Calculated properties

Task: estimate the r2SCAN result for H5KZn2 (Pnma, #62).
Answer: net magnetic moment μ 0.00 μB/atom

Q: What does r2SCAN+rVV10 give for As3GaIn2 (Cmc2_1, #36)?
A: The net magnetic moment μ is 0.00 μB/atom.

Q: What does PBEsol give for Ge3Ni12W (Im-3m, #229)?
A: The net magnetic moment μ is 0.00 μB/atom.

Q: What does r2SCAN give for trirutile MgO6Sb2?
A: The net magnetic moment μ is 0.00 μB/atom.